| compound | symmetry | system | method | remark | result |
|---|---|---|---|---|---|
| Mo2S2SeTe | - | ultrathin sheet | LDA | - | calculated max. energy gap near EF 1.505 eV; calculated energy separation between the highest filled and lowest empty states 1.505 eV |
| SrCeN2 | R-3m | (11-20) surface, 10.8 Å film | r2SCAN+D3(BJ) | - | electron affinity (EA) 1.33 eV |
| tetragonal Ta2MoGa(110) | P4/mmm | 9.4 Å thick layer | PET-MAD-S 1.6 (machine-learned potential) | - | E_surf 2.34 J/m2 |
| tetragonal YZrCo2(110) | P4/mmm | 9.0 Å thick layer | r2SCAN-L | - | calculated Eg 0.00 eV |
| monoclinic Pt2GaSi(001) | P2_1/m | 12.5 Å thick layer | PET-MAD-S 1.6 (machine-learned potential) | - | E_surf 1.29 J/m2 |
| tetragonal TiIr2Ga | P4/mmm | Hf_Ti, on 1 of 8 sublattice sites | PBEsol | - | energy of substitution -0.08 eV |
| α-plumbic oxide | Pbcn | Fe_Pb, on 1 of 8 sublattice sites | r2SCAN | doubtful: the moment doesn't fit the electron count, so bands are partly filled on this k-mesh | calculated energy separation between the highest filled and lowest empty states 0.000 eV |
| ThRu4P12 | Im-3 | neutral Ru vacancy, 34-atom cell, from the pure elements | PET-MAD-S 1.6+D3(BJ) (machine-learned potential) | - | energy of formation 5.24 eV |
| orthorhombic In2Al2PAs3 | Amm2 | Sn_As (site 1 of 2), on 1 of 12 sublattice sites | r2SCAN+D3(BJ)-ATM | - | net magnetic moment of the simulation cell (spin only) 0.909 μB; largest on-site spin moment 0.137 μB |
| cubic boron monoarsenide | - | P_B, on 1 of 27 sublattice sites | HSE06 | doubtful: it includes the strain energy of another functional's geometry | energy of substitution 3.97 eV |
| WIr3 | - | (100) film, about 9 Å thick ({0001} on the underlying hexagonal axes) | r2SCAN | - | workfunction 5.35 eV |
| cubic Rb2AgNiF6(110) | Fm-3m | 11.9 Å thick layer | optB88-vdW | - | calculated Eg 0.00 eV |